Calculated properties

compound, space group, method, incompressibility [GPa], experiment
TaMo2C2, P-3m1, r2SCAN, 310, -
SiO2, I-43m, r²SCAN+rVV10, 20, SiO2 (amorphous): bulk modulus = 36 GPa (adiabatic)
trigonal YRuSiO6, "P-31c, trigonal", r2SCAN, 186, -
trigonal Cd2NiO3, "P-3m1, trigonal", r²SCAN+U, 166, -